[derived from HSE06, and from the study of self-trapping (r²SCAN, with the carrier's self-interaction removed), with any spin-orbit correction] monoclinic Ta₄InBi₃O₁₆ (space group P2, No. 3): theoretical band gap, with any spin-orbit shift, less the depth of the self-trapped hole's level = 2.06 eV
[derived from HSE06, and from the study of self-trapping (r²SCAN, with the carrier's self-interaction removed), with any spin-orbit correction] Sn2SiO6 (space group C2/c): theoretical band gap, with any spin-orbit shift, less the depth of the self-trapped hole's level = 1.72 eV
[derived from HSE06, and from the study of self-trapping (r²SCAN, with the carrier's self-interaction removed), with any spin-orbit correction] La4Al2O9 (space group P21/c): theoretical band gap, with any spin-orbit shift, less the depth of the self-trapped hole's level = 4.01 eV
[derived from HSE06, and from the study of self-trapping (r²SCAN, with the carrier's self-interaction removed), with any spin-orbit correction] monoclinic Al₂Ag₂TeS₃ (space group C2, No. 5): theoretical band gap, with any spin-orbit shift, less the depth of the self-trapped hole's level = 2.16 eV
[derived from HSE06, and from the study of self-trapping (r²SCAN, with the carrier's self-interaction removed), with any spin-orbit correction] monoclinic SnZr₃O₈ (space group P2, No. 3): theoretical band gap, with any spin-orbit shift, less the depth of the self-trapped hole's level = 3.26 eV
[derived from HSE06+D3, and from the study of self-trapping (r²SCAN, with the carrier's self-interaction removed), with any spin-orbit correction] cubic Al₅In₃O₁₂ (space group Ia3̄d, No. 230): theoretical band gap, with any spin-orbit shift, less the depth of the self-trapped hole's level = 2.20 eV
[derived from HSE06, and from the study of self-trapping (r²SCAN, with the carrier's self-interaction removed), with any spin-orbit correction] orthorhombic SnGeO₄ (space group Cmmm, No. 65): theoretical band gap, with any spin-orbit shift, less the depth of the self-trapped hole's level = 1.63 eV
[derived from HSE06, and from the study of self-trapping (r²SCAN, with the carrier's self-interaction removed), with any spin-orbit correction] corundum-type Ta₂Mg₄O₉: theoretical band gap, with any spin-orbit shift, less the depth of the self-trapped hole's level = 3.72 eV
[derived from HSE06, and from the study of self-trapping (r²SCAN, with the carrier's self-interaction removed), with any spin-orbit correction] HfSiO4 (space group I41/amd): theoretical band gap, with any spin-orbit shift, less the depth of the self-trapped hole's level = 5.89 eV
[derived from HSE06, and from the study of self-trapping (r²SCAN, with the carrier's self-interaction removed), with any spin-orbit correction] orthorhombic TiBi₂O₅ (space group Cmc2₁, No. 36): theoretical band gap, with any spin-orbit shift, less the depth of the self-trapped hole's level = 2.40 eV
[derived from HSE06, and from the study of self-trapping (r²SCAN+rVV10, with the carrier's self-interaction removed), with any spin-orbit correction] orthorhombic Sr₂P₂O₇ (distrontium diphosphate) (space group Pnma, No. 62): theoretical band gap, with any spin-orbit shift, less the depth of the self-trapped hole's level = 4.77 eV
[derived from HSE06, and from the study of self-trapping (r²SCAN+rVV10, with the carrier's self-interaction removed), with any spin-orbit correction] beta-strontium carbodiimide: theoretical band gap, with any spin-orbit shift, less the depth of the self-trapped hole's level = 3.37 eV